Simulation summary

## GdPt5 [P6/mmm]
rSCAN results
density of states within about 0.2 eV of the Fermi level: 0.688 states/eV per atom
spin polarisation near the Fermi level: 3.14 %
largest spin moment on one atom: 6.782 μB

## CdAsTe3 [No. 12], -2% (001) biaxial strain
PBE+D3(BJ) results
remark: doubtful
density of states within about 0.2 eV of the Fermi level: 0.237 states/eV per atom

## AlNiCoMn [No. 99], sheared by +0.75% between the [110] and [001] axes
PBEsol results
computed band gap: 0.00 eV

## GaInS3 [No. 8], +0.75% (010) biaxial strain
LDA results
volume: 20.6 Å³/atom